Computed values

Ti2VFe3 (space group P-3m1) by rSCAN (remark: doubtful: it includes the strain energy of another functional's geometry) => mixing energy relative to TiFe and VFe in the Pm-3m structure -32.08 meV per atom